Simulation summary

crystal	symmetry	system	method	remark	result
long-period superstructure ε-Cu3Sn	-	germanium dissolved at low concentration	r²SCAN	it replaces Sn	solution energy E_sol at solute saturation 0.09 eV; solute relaxation volume -6.4 Å³ per solute atom
BaIr2Al9	P6/mmm	dilute Mn solute	r²SCAN	it replaces Ir	solution energy E_sol at solute saturation 0.36 eV; solute relaxation volume -5.3 Å³ per solute atom; μ_solute 1.5 Bohr magnetons